Pt2Ca3 (P-3m1, no. 164) | r²SCAN | average volume per atom 25.0 Å³/atom
Co3Tm2Si5 (C2/c, no. 15) | r²SCAN | elastic shear modulus 94.6 GPa | Young's modulus E 236 GPa | Poisson ratio 0.25 | crystallographic density Dx 7.63 g/cm³ | bulk modulus B 154 GPa | universal anisotropy index A^U 0.14
ScCl3 (R-3, no. 148) | r2SCAN+rVV10 | mh (∥ ab) 4.9 m_e | mh* (∥ c) 0.85 m_e
InBiO2 (P6_3/mmc, no. 194) | r²SCAN | R(450 nm) 50 % | R(550 nm) 30 % | R(633 nm) 54 % | R(650 nm) 58 %